Computed values

formula & symmetry & case & theory & remark & substitutional energy [eV] \\
\hline
triclinic Sc2Te3 (scandium(III) telluride) & #2 & point defect Hf_Sc (site 2 of 5), substituted fraction x = 1/16 & PET-OMAD-S (machine-learned potential) & - & 0.94 \\
trigonal InSiTe3 & #162 & point defect B_Si, substituted fraction x = 1/6 & optB86b-vdW & doubtful: it includes the strain energy of another functional's geometry & 0.82 \\
trigonal Mg2CdZnSe4 & #156 & point defect Al_Cd, substituted fraction x = 1/4 & r2SCAN+D3(BJ) & - & 0.87 \\
trigonal CaCo2P2 & #154 & point defect Rh_Co (site 2 of 2), substituted fraction x = 1/12 & AM05 & doubtful: it includes the strain energy of another functional's geometry & -0.20 \\